Computed values

Formula	Case	Functional	Remark	C_Q (e²qQ/h) of ¹⁷O [MHz]	EFG tensor asymmetry
a-InGaZnO$_4$ at a low density of 5.53 g/cm³	O atom (bonded to 1 In, 1 Ga and 1 Zn; 2.99 Å from the defect) at interstitial H (charge -1; as a hydroxyl; nearest metals Ga at 2.3 Å, Zn at 2.4 Å, Zn at 2.7 Å, Ga at 2.8 Å and In at 2.9 Å)	r2SCAN meta-GGA	such values missed their lab check; a learned potential made the glass; metals trap two of the electrons, and in HSE06 such forms are almost never as stable as charge +1	5.54	0.72